Computed values

A Zn atom (bonded to 5 O; to 6 O without the defect; 2.90 Å from the defect) at interstitial H (charge -1; as H on metal; nearest metals Zn at 1.7 Å, In at 2.1 Å, Zn at 2.9 Å, Ga at 3.0 Å and In at 3.2 Å) in amorphous InGaZnO4 was studied in HSE06 on r2SCAN geometries (remark: such values missed their lab check; a learned potential made the glass; usually not the lowest form at this charge; includes a lasting rearrangement of the glass), where its ⁶⁷Zn NMR quadrupolar coupling parameter C_Q equals 19.0 MHz.